DFT results

## Mg3Au2Zn7 [R-3m]
DFT-r2SCAN results
permittivity at 633 nm (ε1): -21
permittivity at 633 nm (ε2): 26

## MnCoSeO6 [C2/c]
DFT-HSE06 results
sizes of the largest moments within atomic spheres (Mn): 3.44 μB